Computed values

DFT-PBEsol run on D024 TiPd₃ (space group P6₃/mmc), In(Pd) (site 2 of 2), 1 out of 36 finished: N(E) within ~0.4 eV of EF = 0.633 states/eV per atom
MACE-MPA-0 (machine-learned potential) run on CrCo₂Ge Heusler alloy, neutral Vac(Ge), 32-atom supercell, referenced to the pure elements finished: E_form = 2.76 eV
HSE06+D3(BJ) run on TaSnSe4 (space group C2/m), sheet, 2 layers finished: calculated band gap = 0.00 eV
DFT-PBEsol run on Sc3PdAg3O8 (space group C2/m), neutral Sc vacancy (site 1 of 2), 30-atom cell, from the pure elements (remark: doubtful) finished: E_form = 11.66 eV
r²SCAN+rVV10 run on elpasolite K₂NaCrF₆(110) surface, 5.8 Å slab finished: total magnetic moment per atom = 0.30 μ_B/atom
DFT-PBEsol run on Ag2Cu2TeO6, (010) film, about 9 Å thick (on the ordered crystal's own axes) (remark: not the ground state; doubtful) finished: N(E) within ~0.2 eV of EF = 0.393 states/eV per atom, spin polarisation of the electronic states near the Fermi level = -44.66 %
hybrid DFT (HSE06) run on CoPtZn2 (space group Fm-3m), (110) surface, 6.2 Å film finished: N(E) within ~0.2 eV of EF = 0.300 states/eV per atom, maximum atom-resolved spin moment = 1.953 Bohr magnetons
DFT (r2SCAN) run on Ta₃VCr₇Al (space group P3m1) finished: a = 4.857 Å, unit-cell parameter c = 7.975 Å
rev-vdW-DF2 run on Ag₅Sn (space group R32), Pb(Ag) (next to 10 Ag and 2 Sn), 1 out of 20 (remark: doubtful: it includes the strain energy of another functional's geometry) finished: substitution energy = 0.46 eV
DFT (r2SCAN) run on HfZr₃S₈, Te(S) (next to 3 Zr) in a sheet, 1 out of 24 finished: a = 7.380 Å, thickness t measured between outermost atomic centres = 3.407 Å, average of the 3 shortest interatomic distances from the doping site = 2.922 Å, ΔA_atom/A_atom = 0.653 %
DFT (LDA) run on ScAgTe₂(001) surface (space group P4̄2₁m), 18.2 Å slab finished: calculated band gap = 0.58 eV
r²SCAN+SOC run on ZnNbF₆ (space group R3̄) (remark: doubtful: the average over energy may be far from the value at the Fermi level itself, and can even change the other way) finished: N(E) within ~0.4 eV of EF = 0.933 states/eV per atom
hybrid DFT (HSE06) run on Zr3IrNi2Zn3 (space group P-62m), Mn substituting for Ni, 1 in 6 finished: N(E) within ~0.4 eV of EF = 0.565 states/eV per atom
PBE0 run on Pb₃Sn₃Se₂Te₄ (space group P1̄) finished: calculated maximum bandgap in the neighbourhood of the Fermi energy = 1.015 eV, calculated HOMO-LUMO gap = 1.015 eV
vdW-DF-cx run on CdAlAsSe (space group R3m), Ga(Al), 1 out of 7 (remark: doubtful: it includes the strain energy of another functional's geometry) finished: substitution energy = 0.44 eV
vdW-DF2 run on VCo₃Si₅ (space group I4̄m2) finished: N(E) within ~0.4 eV of EF = 0.377 states/eV per atom
DFT-PBEsol run on Ag₃Sn, slab cut parallel to the (0001) plane, thickness ≈ 7 Å, Pb substituted for the outermost Sn finished: WF = 4.40 eV
DFT (r2SCAN) run on MnFeSi₂ (space group P2₁) finished: a = 4.485 Å, lattice constant b = 4.500 Å, unit-cell parameter c = 4.499 Å
MACE-MPA-0 (machine-learned potential) run on SnGe14Si (space group R3m), neutral Ge vacancy (site 4 of 14), 48-atom cell, from the pure elements (remark: doubtful: a label or description may not fit the structure that was computed) finished: E_form = 1.67 eV
hybrid DFT (HSE06) run on Ti₃VC₂N₂ (space group P4/mmm) finished: N(E) within ~0.4 eV of EF = 0.343 states/eV per atom
DFT (r2SCAN) run on V5Al (space group Cmmm) finished: Debye temperature from elastic constants = 487.1 K
DFT (r2SCAN) run on Ga₆AlInAs₆Sb₂ (space group Pm) finished: density = 5.221 g/cm^3, average nearest-neighbor distance = 2.478 Å, a = 7.147 Å, lattice constant b = 4.130 Å, unit-cell parameter c = 13.71 Å, lattice angle β of the conventional cell = 100.0 deg
DFT-PBEsol run on cubic BaFeO₃, Al(Fe), 1 out of 7 finished: substitution energy = -3.30 eV
r²SCAN+SOC run on Hf₂RuZn(110) surface (space group P4/mmm), 11.4 Å slab finished: γ_surf = 1.94 J/m^2
DFT (r2SCAN) run on Sc₈CN₃S₃ (space group R3̄m), neutral Vac(N), supercell of 30 atoms finished: average displacement of first-nearest-neighbor atoms away from the defect site = 0.085 Å, maximum host-atom displacement Δr_max = 0.087 Å
r²SCAN+rVV10 run on BiVO4 (space group Pbcn), (010) surface, 17.8 Å film finished: VBM depth below vacuum = 7.65 eV
DFT-PBEsol run on Rb₂PdBr₄Cl₂ (space group I4/mmm) (remark: doubtful) finished: harmonic average of the effective mass of holes over crystal directions = 0.941 m_e
HISS run on GdPd₂Si (space group Pnma) finished: calculated band gap = 0.00 eV
rMS-RPBEl run on LiZrRhPb(110) surface (space group F4̄3m), 6.9 Å slab finished: WF = 3.04 eV
HSE06+D3(BJ) run on Ti₂Cl₃Br₃ (space group P6̄2m) finished: calculated HOMO-LUMO gap = 1.636 eV
DFT-PBEsol run on Zn₃GaAlN₄ (space group Cc) finished: Voigt–Reuss–Hill shear modulus = 26.51 GPa, Hill-averaged Young's modulus = 73.03 GPa, Hill-averaged Poisson ratio = 0.378
DFT (r2SCAN) run on Zr₂Si (dizirconium silicide) (space group I4/mcm), Mo(Si), 1 out of 8 finished: N(E) within ~0.4 eV of EF = 0.703 states/eV per atom